| compound | space group | case | method | remark | surface energy [J/m²] |
|---|---|---|---|---|---|
| LaNiGe₂ | Cmcm | (0 0 1) facet, 6.3 Å film | SG4 | doubtful: it includes the strain energy of another functional's geometry | 1.39 |
| Sc₂AgGa | P4/mmm | (1 1 0) facet, 4.7 Å film | LDA | doubtful: it includes the strain energy of another functional's geometry | 1.42 |
| ScHfNi | Pnma | (001) surface, 11.4 Å film | HSE06 | doubtful: it includes the strain energy of another functional's geometry | 1.86 |
| HfTiNi2 | R-3m | (11-20) surface, 4.1 Å film | r²SCAN | - | 2.00 |
| Ca3HfZr2N6 | C2/m | (100) surface, 14.1 Å film | r2SCAN+rVV10 | - | 1.27 |
| TaW₃Si₈ | C2/m | (0 0 1) facet, 11.9 Å film | r²SCAN | - | 2.47 |
| BaCd | Pm-3m | (110) surface, 5.9 Å film | r²SCAN | - | 0.46 |
| SrBeSbH | P3m1 | (112̄0) facet, 12.6 Å film | MS-PBEl | doubtful: it includes the strain energy of another functional's geometry | 0.66 |
| Hf₂TiNbN₄ | I4̄m2 | (1 0 0) facet, 11.0 Å film | BEEF-vdW | doubtful: it includes the strain energy of another functional's geometry | 1.38 |
| Y₃Pt₂Ni | P4/mmm | (1 0 1) facet, 13.0 Å film | HSE06 | doubtful: it includes the strain energy of another functional's geometry | 1.37 |
| Cd₂Zn₃S₅ | C2 | (1 0 0) facet, 8.8 Å film | PET-MAD-S 1.6 (machine-learned potential) | - | 0.91 |
| Ti4Ga5Sn | P4/m | (110) surface, 17.9 Å film | r²SCAN | - | 1.96 |
| Au₅Ag₂ | C2/c | (0 0 1) facet, 14.9 Å film | r²SCAN | - | 1.06 |
| Hg3ZnS4 | Cm | (010) surface, 10.1 Å film | Stillinger-Weber (force field) | - | 0.76 |
| NaO₂Cl | C2/c | (1 0 0) facet, 11.6 Å film | LDA | doubtful: it includes the strain energy of another functional's geometry | 0.28 |
| eta-AuSn₄ | Ccce | (0 0 1) facet, 13.0 Å film | SevenNet-l3i5 (machine-learned potential) | - | 0.28 |